First-principles data

Calculations on a neutral vacancy on the Pb sublattice in Hf₅CuPb₃ (P6₃/mcm) (lead chemical potential at its upper limit) with r2SCAN meta-GGA yield a formation energy before relaxation of 3.40 eV. With r2SCAN meta-GGA, we obtain for a neutral vacancy on the Sn sublattice in Heusler Rh₂MnSn (tin chemical potential at its upper limit) a formation energy before relaxation of 3.17 eV. With r2SCAN meta-GGA, we obtain for a neutral vacancy on the Si sublattice in BaZrSi₃O₉ (barium zirconium trisilicate) (P6̄c2) (silicon chemical potential at its upper limit) a formation energy before relaxation of 16.45 eV and a variation of the total magnetic moment of 2 μ_B. Calculations on a neutral vacancy on the S sublattice in NaLa(SO₄)₂ (sodium lanthanum double sulfate) (P1̄) (Wyckoff position 2i (0.4, 0.8, 0.82), S-rich limit) with r2SCAN meta-GGA yield a formation energy before relaxation of 14.61 eV and a variation of the total magnetic moment of 2 μ_B. With r2SCAN meta-GGA, we obtain for a neutral vacancy on the Mg sublattice in Ag₂MgGaF₇ (Imma) (magnesium chemical potential at its upper limit) a formation energy before relaxation of 12.35 eV. Calculations on a neutral Au vacancy in ZnAu2F8 (P21/c) (Au-rich) with r2SCAN meta-GGA yield a formation energy before relaxation of 7.74 eV. Calculations on a neutral vacancy on the Si sublattice in Cu₃Si (tricopper silicide) (Pmmn) (silicon chemical potential at its upper limit) with r2SCAN meta-GGA yield a formation energy before relaxation of 1.36 eV. With r2SCAN meta-GGA, we obtain for a neutral vacancy on the Ru sublattice in pyrochlore yttrium ruthenate (ruthenium chemical potential at its upper limit) a formation energy before relaxation of 6.82 eV.